Calculated properties

Crystal  Space group  Method  Result
Cs$_2$Nb$_3$O$_5$Cl$_7$  C2/c  r²SCAN+rVV10  hole mass (along b) 3.7 m_e; hole mass (at 3° from c) 5.7 m_e
Y$_2$SnGe$_2$  Cmmm  r²SCAN  wavelength (dip in reflectance) 420 nm; reflectance (dip in reflectance) 49 %